Computed values

According to HSE06, rutile GeO2 has a crystallographic density Dx of 6.247 g/cm3, an average nearest-neighbor distance ⟨dNN⟩ of 1.873 angstrom, a lattice parameter a of 4.407 angstrom, a unit-cell parameter c of 2.864 angstrom and a Ge–neighbour distance averaged over the 6 closest atoms of 1.885 angstrom. Experimentally, GeO2 (P42/mnm) has a density of 6.239 g/cm³ (tetragonal, 298 K) and a = 4.394, c = 2.852 Å (rutile).